Computed values

With r2SCAN, we obtain for Mg2CdZnS4 in C2/m (remark: doubtful: it includes the strain energy of another functional's geometry) a formation energy of -1.16 eV/atom. With MACE-MPA-0 (machine-learned potential), we obtain for aluminum nitride a lowest optical phonon at the zone centre (negative if imaginary) of 222.3 cm⁻¹. With HSE06, we obtain for a 2D form of HfTiS₄ (strained +3% along both in-plane axes) a theoretical smallest direct gap of 1.539 eV. With LDA, we obtain for KYIn₂P₂ in No. 25 (under 3 GPa pressure) a volume of 23.3 Å³/atom. With PBEsol, we obtain for a 2D form of WMoTe₄ a mean distance to the nearest neighbour of 2.702 Å, a height between the outermost atoms of 3.613 Å, a lattice constant a of 3.486 Å, a lattice constant b of 6.039 Å and a mean distance from the Te site to its 3 nearest neighbours of 2.704 Å. Calculations on SnReSe4 in P2/m (at 1.5 GPa) with rev-vdW-DF2 yield a density of states within about 0.2 eV of the Fermi level of 0.630 states/eV per atom and a largest spin moment on one atom of 0.000 μB. With PBE0@PBE, we obtain for Pb₆S₅Se in No. 164 a theoretical smallest direct gap of 1.413 eV. With PET-OMat-S (machine-learned potential), we obtain for HfTi₃Si₈ in No. 38 (-3% equibiaxial strain in (100)) an energy relative to the unstrained cell of 19.99 meV/atom and a mean in-plane stress, positive in tension of -7.540 GPa. Calculations on As₄S₃Te₃ in No. 12 (under 3 GPa pressure) with MACE-MPA-0+D3(BJ) (machine-learned potential) yield a volume of 22.7 Å³/atom. Calculations on Sr₂PtPd₃As₄ in No. 8 (-1.2% equibiaxial strain in (001)) with PBE yield a density of states within about 0.2 eV of the Fermi level of 0.440 states/eV per atom, an energy relative to the unstrained cell of 2.832 meV/atom and a mean in-plane stress, positive in tension of -1.844 GPa. With PET-OMat-S (machine-learned potential), we obtain for Ga₆As₃PSb₂ in No. 1 (+1.5% equibiaxial strain in (001)) an energy relative to the unstrained cell of 4.383 meV/atom and a mean in-plane stress, positive in tension of 1.821 GPa. Calculations on Mg₃H₄O₅ in No. 164 (ε_[1-100] = +2%, uniaxial) with r2SCAN+rVV10 yield a theoretical smallest direct gap of 4.728 eV. With PBE+D3(BJ), we obtain for 4H-SnS2 in P63mc (-0.8% biaxial strain in the (0001) plane) a theoretical smallest direct gap of 1.438 eV. In the lab, unstrained SnS2 (CdI2 type (C6), P-3m1) shows a smallest direct gap of 2.88 eV (direct transition, optical absorption). With GFN1-xTB (tight binding), we obtain for Mo₂Si₅C₇ in No. 160 a density of states within about 0.4 eV of the Fermi level of 0.402 states/eV per atom. With PW91, we obtain for AgBiPCl in No. 31 a bulk modulus of 35 GPa. With PBEsol, we obtain for PbBi2TiO6 in R3 a bulk modulus of 86 GPa. With r2SCAN, we obtain for CaPd₂As₂ in No. 139 (-4.5% equibiaxial strain in (001)) a density of states within about 0.2 eV of the Fermi level of 0.455 states/eV per atom and a mean in-plane stress, positive in tension of -5.680 GPa. With PBE+D3(BJ), we obtain for rhombohedral tungsten disulphide a static dielectric constant of 11.8. Calculations on VNiCd in No. 38 with PBE yield a lattice constant a of 8.721 Å, a lattice constant b of 5.229 Å and a lattice constant c of 8.530 Å. Calculations on a 2D form of VNbS₄ (uniaxial strain εxx = +2%, x ∥ shortest lattice vector) with PBE yield a density of states within about 0.2 eV of the Fermi level of 0.412 states/eV per atom, a spin polarisation near the Fermi level of -32.58 %, a largest spin moment on one atom of 1.034 μB, an energy relative to the unstrained cell of 2.970 meV/atom and a uniaxial stress, positive in tension of 1.628 N/m. Calculations on In₃Al₃N₅P in No. 156 with r2SCAN yield a lattice constant a of 3.381 Å, a lattice constant c of 17.16 Å, a density of 5.145 g/cm³, a mean distance to the nearest neighbour of 2.008 Å, a shortest distance from P to its first shell of neighbours of 2.422 Å and a longest distance from P to its first shell of neighbours of 2.554 Å. With TPSS, we obtain for aluminium oxide in No. 160 (remark: doubtful: it includes the strain energy of another functional's geometry) an energy relative to the R-3c structure of 110.2 meV/atom. Calculations on Ti₂ZrMoC₄ in No. 12 (-1% equibiaxial strain in (001)) with LDA yield a density of states within about 0.2 eV of the Fermi level of 0.327 states/eV per atom, an energy relative to the unstrained cell of 4.319 meV/atom and a mean in-plane stress, positive in tension of -6.757 GPa. With PBEsol, we obtain for a 2D form of gallium(II) sulfide a mean in-plane Young's modulus of the sheet of 83.79 N/m.